First-principles data

Nb5Ag [Cmmm] by r²SCAN -> unscreened plasma energy of free electrons 5.04 eV, least unscreened plasma energy over polarisations 4.78 eV, lowest plasmon 13.17 eV, plasmonic quality −ε1/ε2 at 633 nm 0.36, sunlight absorbed by an opaque piece 32 %, daylight through a 10 nm film 17 %